Crystal; Symmetry; Method; Result
Tl2HgSnTe4; I-42m; r2SCAN; "modulus of elasticity in shear 12 GPa; tensile modulus 30 GPa"
monoclinic BiInS3; P21/m, no. 11; Boltzmann equation in r2SCAN+rVV10; "Wigner coherence term as a fraction of the total lattice thermal conductivity at room temperature (r2SCAN, Boltzmann transport) 13.77 %; r2SCAN Boltzmann-transport lattice thermal conductivity anisotropy (highest/lowest direction) at room temperature 2.38; r2SCAN BTE phonon thermal conductivity κ_ph in the direction of poorest heat conduction at room temperature 1.01 W/mK; average phonon broadening relative to mode frequency at room temperature from the BTE with the r2SCAN functional 3.96 %; κ_l,avg (300 K, phonon BTE, r2SCAN) 1.73 W/mK"
monoclinic O4PdSe; C2/c, no. 15; r2SCAN+U; "lattice thermal conductivity along the a axis at room temperature from the Boltzmann transport equation with r2SCAN+U 6.75 W/mK; b-axis lattice thermal conductivity κ_l at room temperature from Boltzmann transport theory at the r²SCAN+U level 1.96 W/mK; lattice thermal conductivity along the c axis at room temperature (BTE, r2SCAN+U) 6.66 W/mK; largest eigenvalue of κ_lat (r2SCAN+U, phonon BTE, T = 300 K) 7.80 W/mK; phonon mean free path at 50% cumulative lattice thermal conductivity at room temperature (BTE, r2SCAN+U) 22.9 nm; directionally averaged isotopically pure lattice thermal conductivity κ_lat at room temperature from the Boltzmann transport equation with r²SCAN+U 5.06 W/mK"
MnP-type NiSi; -; PBEsol; magnetization M 0.0 μ_B/atom
monoclinic S3SbSc; P21/m, no. 11; HSE06+D3; calculated band gap 1.1 eV
Ra3Sr3Sb2N2; P63/mmc; HSE06; calculated band gap 1.4 eV
orthorhombic BMoTi; Cmcm, no. 63; r2SCAN; heat of formation -0.6 eV atom⁻¹
InGa3O6; Cm; r2SCAN; "aa component of the lattice thermal conductivity tensor at room temperature (BTE with r2SCAN force constants) 8.32 W/mK; κ_L along b at room temperature (r2SCAN, phonon BTE) 15.07 W/mK; κ_L along c at room temperature (r2SCAN-BTE) 10.35 W/mK; MFP below which phonons contribute 50% of κ_lat at room temperature (r²SCAN, BTE) 56.6 nm; Tr(κ_L)/3 of the isotopically pure material at room temperature (BTE, r2SCAN functional) 11.36 W/mK; proportion of heat-carrying phonon scattering due to four-phonon interactions in an r2SCAN BTE calculation at room temperature 6.0 %"